DFT results

HSE06 gives monoclinic Pb$_5$SeTe$_4$ in C2/m (+1% biaxial strain in the (010) plane) a distance from selenium to the furthest atom in its first coordination sphere of 3.168 angstrom and an ε$_{zz}$ (z normal to the (010) plane) of -0.649 %. r2SCAN predicts that monoclinic Ta$_2$Se$_3$ in P2$_1$/m (-2% biaxial strain in the (010) plane) has a distance from selenium to the furthest atom in its first coordination sphere of 2.962 angstrom and an ε$_{zz}$ (z normal to the (010) plane) of 1.508 %. r2SCAN predicts that orthorhombic Mg$_2$Cd$_3$S$_4$Se in Imm2 (-0.75% biaxial strain in the (001) plane) has a distance from selenium to the furthest atom in its first coordination sphere of 2.631 angstrom and an ε$_{zz}$ (z normal to the (001) plane) of 1.086 %. HSE06 gives Cs4Na2Li2TeSe3 in Fmm2 (at 1.5 GPa) a distance from selenium to the furthest atom in its first coordination sphere of 2.841 angstrom and a volume change of -6.785 %. r2SCAN predicts that monoclinic Cu$_2$CdGeSe$_3$Te in Cm (+1% uniaxial strain along [010]) has a distance from selenium to the furthest atom in its first coordination sphere of 2.693 angstrom and an avg. transverse strain ε$_T$ of -0.330 %. PBEsol gives orthorhombic SnGeSSe in Pmmn (at 0.5 GPa) a distance from selenium to the furthest atom in its first coordination sphere of 2.892 angstrom and a volume change of -0.852 %. r²SCAN+D3(BJ) predicts that monoclinic AlBiSe in P2$_1$/m (-1.2% uniaxial strain along [010]) has a distance from selenium to the furthest atom in its first coordination sphere of 2.474 angstrom and an avg. transverse strain ε$_T$ of 0.354 %. r²SCAN+D3(BJ) predicts that monoclinic Mo$_2$SeTe$_3$ in Pm (+1.5% uniaxial strain along [100]) has a distance from selenium to the furthest atom in its first coordination sphere of 2.529 angstrom and an avg. transverse strain ε$_T$ of -0.665 %. rVV10 gives monoclinic AsSeCl in C2/m (at 2 GPa) a distance from selenium to the furthest atom in its first coordination sphere of 2.596 angstrom and a volume change of -5.681 %. r2SCAN gives orthorhombic PbCd$_3$Se$_3$Te in Pmm2 (-3% biaxial strain in the (010) plane) a distance from selenium to the furthest atom in its first coordination sphere of 2.989 angstrom and an ε$_{zz}$ (z normal to the (010) plane) of 3.919 %. r2SCAN gives monoclinic RuPSe in P2$_1$/c (at 9 GPa) a distance from selenium to the furthest atom in its first coordination sphere of 2.409 angstrom and a volume change of -4.787 %. r2SCAN gives triclinic SrCu$_2$SiS$_3$Se in P1 a distance from selenium to the furthest atom in its first coordination sphere of 2.360 angstrom. r2SCAN predicts that monoclinic Na$_2$LaScSeS$_3$ in Pm (+2% biaxial strain in the (010) plane) has a distance from selenium to the furthest atom in its first coordination sphere of 3.052 angstrom and an ε$_{zz}$ (z normal to the (010) plane) of -1.003 %. r2SCAN gives Ca6Se3O2 in C2/m (+0.5% biaxial strain in the (001) plane) a distance from selenium to the furthest atom in its first coordination sphere of 2.924 angstrom and an ε$_{zz}$ (z normal to the (001) plane) of -0.273 %. r²SCAN+D3(BJ) predicts that AlSeCl7 in P1 (at 6 GPa) has a distance from selenium to the furthest atom in its first coordination sphere of 2.163 angstrom and a volume change of -20.21 %. r²SCAN+rVV10 predicts that orthorhombic tin selenide in Pnma (-1.6% uniaxial strain along [100]) has a distance from selenium to the furthest atom in its first coordination sphere of 2.765 angstrom and an avg. transverse strain ε$_T$ of 0.438 %. HSE06 gives CdZn4Se4Te in Imm2 (at 1.5 GPa) a distance from selenium to the furthest atom in its first coordination sphere of 2.621 angstrom and a volume change of -2.485 %. r2SCAN gives MgZnSSe in Pmm2 (at 1 GPa) a distance from selenium to the furthest atom in its first coordination sphere of 2.527 angstrom and a volume change of -1.544 %. r2SCAN gives orthorhombic Cu$_2$InGaSe$_2$S$_2$ in Fmm2 (-2.25% uniaxial strain along [010]) a distance from selenium to the furthest atom in its first coordination sphere of 2.577 angstrom and an avg. transverse strain ε$_T$ of 0.685 %. HSE06+D3 predicts that monoclinic ZrSSe in P2$_1$/m (-0.75% biaxial strain in the (100) plane) has a distance from selenium to the furthest atom in its first coordination sphere of 2.686 angstrom and an ε$_{zz}$ (z normal to the (100) plane) of 0.298 %. r2SCAN gives Mg2Cd4TeSSe4 in C2/m (-1.5% biaxial strain in the (001) plane) a distance from selenium to the furthest atom in its first coordination sphere of 2.887 angstrom and an ε$_{zz}$ (z normal to the (001) plane) of 1.131 %. HSE06 predicts that monoclinic Cu$_2$ZnSiSSe$_3$ in Cm (+1.6% biaxial strain in the (001) plane) has a distance from selenium to the furthest atom in its first coordination sphere of 2.525 angstrom and an ε$_{zz}$ (z normal to the (001) plane) of -1.877 %. r2SCAN gives monoclinic Hg$_2$Zn$_2$Se$_3$Te in Cm (-1.2% biaxial strain in the (001) plane) a distance from selenium to the furthest atom in its first coordination sphere of 2.661 angstrom and an ε$_{zz}$ (z normal to the (001) plane) of 1.408 %. HSE06 predicts that monoclinic Zn$_4$SeS$_2$Te in Cm (+2.4% uniaxial strain along [100]) has a distance from selenium to the furthest atom in its first coordination sphere of 2.544 angstrom and an avg. transverse strain ε$_T$ of -0.705 %.